transition-state theory on r2SCAN+rVV10 (no better than guessing on published processes) gives the initial uptake of bis(ethylcyclopentadienyl)ruthenium after the inhibitor (dimethylamino)trimethylsilane (100 Pa; a layer with a one-molecule gap in each cell wherever it stays, which leaves SiOCH with none) on Si(100)-(2×1), with one OH and one H on each dimer, and every OH on the same side of the row versus methylated amorphous SiO2 (a model of SiOCH), with 2.8 Si-CH3 and 1.4 OH per nm² (precursor pressure at the surface 10 Pa) (remark: this method missed its lab check on sticking probabilities; first steps on ideal surfaces, not a film's selectivity; one patch of a glass that a learned potential made; the slab may have a lower form; this approach missed its lab check on selectivity; uptake on SiOCH may be too high) a log10 of the uptake rate on hydroxylated Si over that on SiOCH (250 °C) of -14.5 and a log10 of the uptake rate on hydroxylated Si over that on SiOCH (350 °C) of -13.3.